tetragonal CaZrIr2 (P4/mmm), neutral missing Ca atom, 32-atom cell
functional: MVS
density of states within about 0.4 eV of the Fermi level: 0.362 states/eV per atom

NiAuSnSb (P3m1)
functional: MACE-MPA-0 (machine-learned potential)
elastic constant C44: 34.66 GPa
Poisson's ratio (Hill average): 0.341
longitudinal speed of sound in a polycrystal: 3.605 km/s
transverse speed of sound in a polycrystal: 1.771 km/s
elastic Debye temperature: 215.7 K

Pt2Se3Te (Pm), Br substituting for Te, 1 in 4
functional: BEEF-vdW
density of states within about 0.4 eV of the Fermi level: 0.356 states/eV per atom

Pd3Ni (P63/mmc)
functional: EAM (force field)
volume: 14.1 Å³ per atom

rhombohedral KCrSeTe (R3m), (11-20) surface, 7.9 Å film
functional: DFT-LDA
largest spin moment on one atom: 3.584 μB

tetragonal V3P (I-4), neutral C at an interstitial site, 32-atom cell, from the pure elements
functional: PET-OMat-S (machine-learned potential)
formation energy: 1.05 eV

tetragonal La5Ag4Cu (P4/mmm), (101) surface, 10.8 Å film
functional: GGA-PBEsol
surface energy: 1.05 J/m²

MgAgBi, slab cut parallel to the (110) plane, about 12 Å thick, with Au for the outermost Ag
functional: r²SCAN
work function: 4.06 eV

TiMnRuAl (F-43m)
functional: PET-OMat-S (machine-learned potential)
shear modulus (Hill average): 89.60 GPa
Young's modulus (Hill average): 230.2 GPa
elastic constant C11: 264.0 GPa
elastic constant C12: 135.6 GPa
elastic constant C44: 112.0 GPa
Poisson's ratio (Hill average): 0.285

Pt5Se6Te4 (P-1), P substituting for Se (site 2 of 3), 1 in 12
functional: rVV10
density of states within about 0.4 eV of the Fermi level: 0.339 states/eV per atom

tetragonal Ca2Ir3ZnGa4 (P-4m2), Cd dopant on a Ga site (site 2 of 3), 1 in 16
functional: GGA-PBEsol
substitution energy: 1.36 eV

HfTaAl4 (F-43m), Zr substituting for Hf, 1 in 4
functional: DFT-LDA
density of states within about 0.4 eV of the Fermi level: 0.463 states/eV per atom